DFT results

reaction Ru(EtCp)(dmpd)* → Ru(cyclo[C(CHCH3)CHCHCHCH])(dmpd)* + H* on Ru(0001) precovered with 3.8 NH per nm², 1.59 nm² cell, dmpd: 2,4-dimethylpentadienyl by harmonic transition-state theory on rev-vdW-DF2 (remark: this method missed its lab check on clean surfaces' barriers; any barrier to entering the layer is left out; may be too fast, as any rise to the separated fragments isn't counted) → log10 of the reactive sticking coefficient at 300 °C, neglecting site blocking by the layer -1.1
amorphous In-Ga-Zn oxide (In:Ga:Zn = 2:2:1), O atom (bonded to 2 In and 1 Ga; 3.76 Å from the defect) at interstitial H (charge -1; as H on metal; nearest metals Ga at 1.8 Å, Zn at 1.9 Å, In at 2.0 Å, Ga at 3.3 Å and Zn at 3.7 Å) by r2SCAN (remark: such values missed their lab check; a learned potential made the glass; usually not the lowest form at this charge) → ¹⁷O quadrupole coupling constant (C_Q) 5.14 MHz, EFG asymmetry parameter η 0.57
gas-phase reaction [La(OMe)3]2 → 2 La(OMe)3 by a collision-limit estimate on CCSD(T)//PBE0-D3(BJ) (remark: not checked against measurements) → log₁₀ of the upper-bound high-pressure-limit rate coefficient in s⁻¹ at 200 °C -5.2, log₁₀ of the upper-bound high-pressure-limit rate coefficient in s⁻¹ at 300 °C -0.9, log₁₀ of the upper-bound high-pressure-limit rate coefficient in s⁻¹ at 400 °C 2.1
layered h-Al0.75Sc0.25N (constrained flat) with 6.25 cat.% Zn and charge-compensating nitrogen vacancies (2.08% of N sites), stress-free, one quasi-random Al33Sc12Zn3N47 cell by LDA (remark: not checked against measurements) → energy referenced to the wurtzite polymorph 64.2 meV per formula unit
one Zn atom on a free-standing GaSe monolayer missing one Se atom from its upper face, where it lands from above by r²SCAN+rVV10 (remark: this method missed its lab check) → out-of-plane position relative to the sheet centre plane 4.54 angstrom
tetragonal ZrO2 in P42/nmc with Sn at 3.12% of the cation sites and uncompensated O vacancies at 1.56% of the O sites, stress-free, one quasi-random Zr31SnO63 cell by PBEsol (remark: the same calculation in r2SCAN+rVV10 missed its lab check) → average clamped static dielectric constant 50.4, smallest principal component of the clamped static dielectric tensor 20.6, middle eigenvalue of the static dielectric tensor at fixed strain 64.8, largest eigenvalue of the static dielectric tensor at fixed strain 65.7
cubic ruthenium monoaluminide (RuAl) [Pm-3m, cubic], Pt substituting for Ru at the (110) antiphase boundary, with a shift of 1/2[1-11], after sliding sideways from the ideal structure by PBEsol on r²SCAN geometries (remark: not checked against measurements) → segregation energy at the site closest to the fault plane (negative = bound) 0.532 eV, E_seg at the most stable site near the fault, negative for binding -0.020 eV
non-crystalline SiO2 with 4.1 surface OH groups per square nanometer, reaction C4H11O3Si* + H* → Si(nBu)(OH)3 at a full inhibitor layer of butyltrihydroxysilane (bound by Si(nBu)(OH)3 + H* → SiC4H11O2* + H2O; 2.8 per nm²), 1.45 nm² cell by optB88-vdW//r²SCAN+rVV10 (remark: r2SCAN+rVV10 missed its lab check on layers' densities and losses; one patch of a glass that a learned potential made; the slab has a lower form) → heat of reaction at the DFT energy level (ΔE), to adsorbed products 1.43 eV, reaction energy to the separated products 3.10 eV, product desorption energy 1.66 eV